DFT results

Q: What does optB88-vdW//rev-vdW-DF2 give for the reaction Ru(CH2CHCHCH2)(PhEt)* → Ru(PhEt)* + CH2CHCHCH2* on Ru(10-11) (PhEt: ethylbenzene) (remark: the same calculation in rev-vdW-DF2 missed its lab check; an adsorbate's ring lies on the surface, and has nearly left its metal)?
A: The transition-state energy relative to the adsorbed reactant is 0.10 eV.